When a Mg3Hg12RuS16(001) slab in Fmm2 is calculated with r2SCAN+rVV10, the γ_surf is 0.51 J m-2.
We ran DFT-r2SCAN on a La2Al7(001) slab in C2/m (remark: perhaps lowered by a distortion) and found that its γ_surf is 1.02 J m-2.
When the (10-14) surface of ZnIn2SnO6 in R3 is calculated with r2SCAN+rVV10, the γ_surf is 1.49 J m-2.
When the (0001) surface of Ni3In2Se2 in R-3m (no spin) is calculated with DFT-r2SCAN, the γ_surf is 0.46 J m-2.
We ran DFT-r2SCAN on a Zr4SiC2(10-11) slab in P6_3/mmc and found that its γ_surf is 1.90 J m-2.
When the (021) surface of Ba2CdAs2 in Cmc21 is calculated with DFT-r2SCAN, the γ_surf is 0.61 J m-2.
When an AgC3ON3(012) slab in Pbca is calculated with DFT-r2SCAN (remark: perhaps lowered by a distortion), the γ_surf is 0.20 J m-2.
We ran DFT-r2SCAN on a CdIn2GeAs4(102) slab in I-4 and found that its γ_surf is 0.56 J m-2.
When a Ca3AlAs3(001) slab in Pnma is calculated with r2SCAN+rVV10, the γ_surf is 0.77 J m-2.
When the (231) surface of CoIn3Al8Sb12 in P1 is calculated with r2SCAN+rVV10, the γ_surf is 0.71 J m-2.
We ran r2SCAN+rVV10 on a Sb2Se2S(301) slab in Pnma and found that its γ_surf is 0.29 J m-2.
We ran DFT-r2SCAN on a Hf6C5O(131) slab in C2/m and found that its γ_surf is 1.80 J m-2.
We ran r2SCAN+rVV10 on an YVB4(041) slab in Pbam and found that its γ_surf is 2.80 J m-2.
When a Lu3Ni2Ga4(21-30) slab in P-6 (non-spin-polarized) is calculated with DFT-r2SCAN, the γ_surf is 1.58 J m-2.
When a Nb12InSn3(001) slab in Pmmm is calculated with DFT-PBEsol, the γ_surf is 2.20 J m-2.
We ran DFT-r2SCAN on a Rh7In3(10-2) slab in P2_1/m and found that its γ_surf is 1.49 J m-2.
When a W9C4(01-12) slab in R32 is calculated with DFT-r2SCAN, the γ_surf is 3.08 J m-2.
We ran DFT-r2SCAN on the (100) surface of YNiAl5 in P4/mmm (no spin) and found that its γ_surf is 1.46 J m-2.
We ran DFT-r2SCAN on a Li4Ag4In(11-21) slab in P-3m1 and found that its γ_surf is 0.78 J m-2.
When the (110) surface of Ca5LaGeSbN2 in Pmmm is calculated with DFT-r2SCAN, the γ_surf is 1.03 J m-2.
When a Cu4MnTe4(100) slab in C2/m is calculated with DFT-r2SCAN, the γ_surf is 0.07 J m-2.
We ran DFT-r2SCAN on a CuAl5Se8(110) slab in F-43m and found that its γ_surf is 0.50 J m-2.
We ran DFT-r2SCAN on an Y11Ir4Tl9(130) slab in Cmmm and found that its γ_surf is 1.14 J m-2.
When a hexagonal TaSi2(20-21) slab is calculated with DFT-r2SCAN, the γ_surf is 2.32 J m-2.
When a PdSi64(211) slab in P-43m is calculated with DFT-r2SCAN (remark: may be polar), the γ_surf is 1.53 J m-2.
When a Nb7Zn6(10-11) slab in R-3m is calculated with DFT-r2SCAN, the γ_surf is 2.20 J m-2.
We ran DFT-PBEsol on a Pd7B3(10-10) slab in P6_3mc and found that its γ_surf is 1.79 J m-2.
We ran DFT-r2SCAN on the (110) surface of marcasite FeS2 in Pnnm (no spin) (remark: may be polar) and found that its γ_surf is 1.46 J m-2.
When a Bi3TeS6(30-1) slab in P2_1/m is calculated with r2SCAN+rVV10, the γ_surf is 0.36 J m-2.
We ran r2SCAN+rVV10 on the (20-1) surface of BSe in C2/m and found that its γ_surf is 0.14 J m-2.
When a CuMg2GaSe4(102) slab in I-42m is calculated with DFT-r2SCAN, the γ_surf is 0.50 J m-2.
We ran DFT-r2SCAN on a Ca2ZnAsN(001) slab in P4/mmm and found that its γ_surf is 0.98 J m-2.